Simulation summary

Calculations on Pd9Sn2Bi [P4/mmm] with DFT (r2SCAN) yield a unit-cell edge length a of 4.039 Å and a unit cell dimension c of 12.08 Å. With DFT-LDA, we obtain for the Sn<sub>2</sub>ZnNi<sub>4</sub>Y(11-20) surface [R-3m] (8.4 Å thick) a computed energy gap of 0.00 eV. Calculations on the point defect V<sub>O</sub><sup>0</sup> (site 4 of 8) in Al<sub>10</sub>MgO<sub>16</sub> [R3m] (27-atom cell, chemical potentials of the pure elements) with WC (remark: doubtful: it includes the strain energy of another functional's geometry) yield a defect formation enthalpy ΔH<sub>f</sub> of 6.50 eV. With r2SCAN-L, we obtain for the SnGe<sub>4</sub>S<sub>2</sub>Se<sub>3</sub>(11-20) surface [R3m] (7.8 Å thick) (remark: doubtful: it includes the strain energy of another functional's geometry) a surface energy of 0.10 J m-2. With rVV10, we obtain for As3PTe6 [Cm] an incompressibility of 32 GPa. Calculations on the Hf<sub>6</sub>CN<sub>5</sub>(100) surface [C2/m] (6.8 Å thick) with DFT (PBEsol) yield a D(E) averaged from about 0.2 eV below to about 0.2 eV above E<sub>F</sub> of 0.251 states/eV per atom. Calculations on Zn<sub>4</sub>AuHf [P6/mmm] with DFT (PBEsol) yield a D(E) averaged from about 0.4 eV below to about 0.4 eV above E<sub>F</sub> of 0.356 states/eV per atom. With DFT (PBEsol), we obtain for the GaCaI<sub>3</sub>(110) surface [C2/m] (6.5 Å thick) an E<sub>vac</sub> − E<sub>VBM</sub> of 5.93 eV. With DFT (r2SCAN), we obtain for the BiRhSe(001) surface [P2<sub>1</sub>3] (9.4 Å thick) a mean nearest-neighbour distance of 2.513 Å, a slab thickness between the outermost nuclei of 7.950 Å and a shortest interatomic contact of 2.375 Å. With DFT (r2SCAN), we obtain for the point defect Nb<sub>Ta</sub> (site 2 of 2) in MoW<sub>4</sub>Ta<sub>3</sub> [P4/mmm] (1 in every 12 substituted) an energy of substitution of 0.14 eV. Calculations on the (11-20) surface of dhcp FeH [P63/mmc] (6.5 Å film) with HISS yield a computed energy gap of 0.00 eV. Calculations on a neutral In vacancy (14-fold site) in Rh5AuIn4 [P4/mmm] (40-atom cell) with DFT (PBEsol) yield a D(E) averaged from about 0.4 eV below to about 0.4 eV above E<sub>F</sub> of 0.636 states/eV per atom. With DFT (r2SCAN), we obtain for the point defect Ni<sub>Cu</sub><sup>0</sup> (next to 12 Cu, 1 La and 1 Ni) in Cu<sub>11</sub>NiLa [P-1] (26-atom supercell) a D(E) averaged from about 0.4 eV below to about 0.4 eV above E<sub>F</sub> of 0.397 states/eV per atom. Calculations on Zn substituting for Ga in a sheet of HgGaTeI (1 in 9) with r2SCAN+rVV10 (remark: doubtful) yield an E<sub>vac</sub> − E<sub>VBM</sub> of 5.45 eV. With HISS, we obtain for a (101) film of Pd2AgCu3 (about 8 Å thick ({310} on the underlying cubic axes), with Ni for the outermost Cu) a magnetic moment of 0.12 μB/atom. Calculations on the point defect Cl<sub>C</sub> in InNi<sub>3</sub>C [R-3m] (1 in every 7 substituted) with PET-OMat-S (machine-learned potential) yield an energy of substitution of 1.00 eV.